Computed values

WRuAg2 in Amm2 by DFT-PBEsol -> resistivity at 300 K 101.4 μΩ cm
GaHf2N in #160, at 7.5 GPa by DFT (r2SCAN) -> resistivity at 300 K 20.9 μΩ cm
InPt2Ba in #166 by DFT-PBEsol -> resistivity at 300 K 16.9 μΩ cm
AlZn3O4 in #121 by DFT (r2SCAN) -> resistivity at 300 K 32.7 μΩ cm
AlRuTi4N2 in #187 by DFT (r2SCAN) (remark: doubtful) -> resistivity at 300 K 68.0 μΩ cm
HfCaSb in #129 by DFT-PBEsol -> resistivity at 300 K 23.9 μΩ cm
Cu3Y3SiGe2 in #189 by DFT-PBEsol (remark: doubtful) -> resistivity at 300 K 52.7 μΩ cm
WTi in #25 by DFT-PBEsol -> resistivity at 300 K 98.8 μΩ cm
Al3Pt in #164, in the unit cell of CuAl3 by DFT (r2SCAN) -> resistivity at 300 K 7.2 μΩ cm
CoMo4P in #97 by DFT-PBEsol -> resistivity at 300 K 102.3 μΩ cm
Ag4TiMg3 in #123, in the unit cell of Mg3ScAg4 by DFT-PBEsol -> resistivity at 300 K 22.1 μΩ cm
AgPd6Pt in #225 by DFT (r2SCAN) -> resistivity at 300 K 11.4 μΩ cm
InLaMg2Si in #107 by DFT-PBEsol -> resistivity at 300 K 45.7 μΩ cm
TiNb2HfC4 in #10 by DFT (r2SCAN) -> resistivity at 300 K 23.1 μΩ cm
AuMo4C2As in #187 by DFT (r2SCAN) (remark: doubtful) -> resistivity at 300 K 106.4 μΩ cm
Pt3Ba in #166 by DFT (r2SCAN) -> resistivity at 300 K 13.0 μΩ cm